Calculated properties

Formula & Space group & System & Theory & Remark & Result \\
\hline
wurtzite-kesterite Cu2ZnSiS4 & - & phosphorus-for-silicon substitution (P_Si) & r2SCAN with HSE06 band edges & - & zero phonon line (hole capture at charge 0) 1.66 eV; relaxation energy (hole capture at charge 0) 0.48 eV; mean phonon energy (hole capture at charge 0) 30 meV; lower bound on the Huang Rhys factor (hole capture at charge 0) 16.1; classical barrier to nonradiative capture (hole capture at charge 0) 0.71 eV; emission peak if radiative (hole capture at charge 0) 1.17 eV \\
BaNbSbO6 & P-31c & Si on Sb's site & r2SCAN with HSE06 band edges & further charges may be stable & zero phonon line (electron capture at charge 0) 2.75 eV; relaxation energy (electron capture at charge 0) 1.76 eV; mean phonon energy (electron capture at charge 0) 69 meV; lower bound on the Huang Rhys factor (electron capture at charge 0) 25.4; classical barrier to nonradiative capture (electron capture at charge 0) 0.14 eV; emission peak if radiative (electron capture at charge 0) 0.99 eV \\